DFT results

Within TM, Al4 As4 In1 Sb1 in Imm2, #44 (+1.5% biaxial strain in (001), no Poisson relaxation) is found to have a calculated band gap of 1.03 eV.

the cadmium yttrium nitride CdY$_{3}$N in Pm$\bar{3}$m, #221 was studied in hybrid DFT (HSE06), where its formation energy equals -0.97 eV/atom.

Experimentally, MnPt (P4/mmm) has an ordered moment of 4.3 μB (for Mn, neutron diffraction). Within hybrid DFT (HSE06), MnPt in Pmma is found to have a density of states within about 0.4 eV of the Fermi level of 0.273 states/eV per atom and a largest spin moment on one atom of 4.409 μB.

Within MACE-MPA-0 (machine-learned potential), the Ti-Ir-Co compound TiIrCo$_{4}$ in F$\bar{4}$3m, #216 is found to have a volume of 12.3 Å³/atom.

Al3 In1 N2 P2 in P3m1, #156 (with the lattice vectors of GaAl$_{3}$N$_{2}$P$_{2}$) was studied in HISS, where its calculated smallest direct gap equals 0.953 eV.

As measured, unstrained GaN (zinc-blende, F-43m) has a band gap of 3.27 eV (approximate value). Within optB88-vdW, β-gallium mononitride (biaxially strained by +2% in the (110) plane) is found to have a calculated band gap of 1.27 eV.

Within DFT (r2SCAN), GaBNP in Pmc21 is found to have a volume of 11.8 Å³/atom.

the cadmium copper silicide CdCuSi in F$\bar{4}$3m, #216 was studied in DFT (LDA), where its volume equals 16.8 Å³/atom.

the lanthanum scandium indium telluride LaSc$_{2}$In$_{3}$Te$_{6}$ in Cm, #8 was studied in DFT (r2SCAN), where its mean distance from Sc to its 6 nearest neighbours equals 2.971 Å and its mean distance from La to its 6 nearest neighbours equals 3.215 Å.

Within DFT (r2SCAN), the strontium indium phosphide SrIn$_{2}$P$_{2}$ in R$\bar{3}$m, #166 is found to have a formation energy of -0.78 eV/atom.

the Li-Zr-Pt-Tl compound LiZrPtTl in F$\bar{4}$3m, #216 was studied in DFT (r2SCAN), where its mean lattice thermal conductivity at 300 K equals 5.031 W/(m K) and its mean lattice thermal conductivity at 300 K with a single isotope of each element equals 5.093 W/(m K).

AlNbO$_{4}$ (aluminum orthoniobate) in I$\bar{4}$m2, #119 (input structure: Imm2) was studied in AM05, where its calculated band gap equals 1.73 eV.

Within SevenNet-0 (machine-learned potential), the Ta-V-W-Cr compound TaV$_{7}$W$_{2}$Cr$_{2}$ in I4mm, #107 is found to have a highest zone-centre vibration of the computed cell of 241.1 cm⁻¹ and an energy of mixing from Ta4WCr and V4WCr in the P4/mmm structure of 22.70 meV/atom.

Ba2SrCaSe4 in P2/m (on the lattice of Ba2SrCaTe4) was studied in hybrid DFT (HSE06), where its calculated band gap equals 3.03 eV.

Within DFT-PBEsol, Ag2HgSnS3Se in Cm (+1% uniaxial strain along [010]) is found to have a volume of 24.8 Å³/atom.

Within DFT-PBEsol, Y6AlSn in P4/mmm is found to have an elastic constant C33 of 89.01 GPa, an elastic constant C44 of 39.94 GPa, a Poisson's ratio (Hill average) of 0.247, a longitudinal speed of sound in a polycrystal of 4.313 km/s, a transverse speed of sound in a polycrystal of 2.499 km/s and an elastic Debye temperature of 277.0 K.